{"compound": "Mg2Ir2Ge", "space_group": "C2/c", "method": "r2SCAN", "interband ε2 at 0.5 eV": 45, "interband ε2 at 0.75 eV": 41, "interband ε2 at 1 eV": 37, "interband ε2 at 1.25 eV": 27, "interband ε2 at 1.5 eV": 20, "interband ε2 at 2 eV": 15}
{"compound": "LaPO", "space_group": "Cmcm, orthorhombic", "method": "r2SCAN", "calculated band gap [eV]": 0.0}
{"compound": "BaAg2SnTeS3", "space_group": "P1, triclinic", "method": "r2SCAN+rVV10", "energy separation between the two highest valence bands [eV]": 1.39}
{"compound": "Y2Cu3In5 intermetallic", "space_group": "Ibam, orthorhombic", "method": "r2SCAN", "mean atomic volume [Å3/atom]": 21}
{"compound": "Sr2Mg15Al2 intermetallic", "space_group": "R-3m, rhombohedral", "method": "r2SCAN", "number of electrons per f.u. not assigned to any atom": 11.85}
{"compound": "cesium rubidium barium bromide Cs3Rb2BaBr6", "space_group": "C2/m, monoclinic", "method": "r2SCAN+rVV10", "worst-axis resistivity scaling figure of merit ρ0 × λ [×10⁻¹⁶ Ω m²]": 109}
{"compound": "WCo8 intermetallic", "space_group": "I4/mmm, tetragonal", "method": "r2SCAN", "worst-axis resistivity scaling figure of merit ρ0 × λ [×10⁻¹⁶ Ω m²]": 11.4, "transport spin polarisation [%]": -15}
{"compound": "LaIrSiN", "space_group": "P4/nmm", "method": "r2SCAN", "mean Bader charge on lanthanum atoms [e]": 1.81, "mean Bader charge on iridium atoms [e]": -1.68, "mean Bader charge on silicon atoms [e]": 1.93, "mean Bader charge on nitrogen atoms [e]": -2.06}